First-principles data

- fluorinated (-111) face of monoclinic-phase HfO2 carrying 18.3 fluorine atoms per square nanometer, surface O atom (bonded to 2 Hf; 3.6 Å below the adsorbate-free surface's top heavy atom) beside intact adsorbed SiH(NMe2)3, coverage 0.76 per nm²: r²SCAN on r²SCAN+rVV10 geometries (remark: the surface is metastable, as it has a lower form; a bond of the surface opens) ground-state Bader charge of O -1.18 e, Bader atomic charge q(O) in the core-hole final state, hole charge counted -0.72 e
- reaction MoHCp(CO)3* + O* → MoH(cyclo[CCHCHCHCH])(CO)3* + OH* on Mo(110): harmonic transition-state theory on r²SCAN+rVV10//rev-vdW-DF2 (remark: the same calculation in rev-vdW-DF2 missed its lab check on barriers; an adsorbate's ring lies on the surface, and has nearly left its metal; a much lower path may exist) 300 °C reverse rate constant per site at unit coverages, log10(k/s⁻¹) -5.4
- gas-phase formation of SiCl2(OH)2 and H2 from SiHCl2OH and H2O by protonolysis: transition-state theory with Eckart tunneling on CCSD(T)//ωB97X-D3(BJ) (remark: the same calculation in ωB97M-V missed its lab check on rates) decadic logarithm of the reaction rate constant in cm³ per molecule per second at 100 °C in the high-pressure limit -33.5, decadic logarithm of the reaction rate constant in cm³ per molecule per second at 200 °C in the high-pressure limit -29.5, decadic logarithm of the reaction rate constant in cm³ per molecule per second at 300 °C in the high-pressure limit -26.8, decadic logarithm of the reaction rate constant in cm³ per molecule per second at 400 °C in the high-pressure limit -24.9
- product complex of the gas-phase ligand exchange BBr3 + Al(N(CH3)2)3 → BBr2N(CH3)2 + Al(N(CH3)2)2Br, singlet: ωB97M-V//ωB97X-D3(BJ) (remark: not checked against measurements) enthalpy relative to the separated reactants at 298 K -316.5 kJ/mol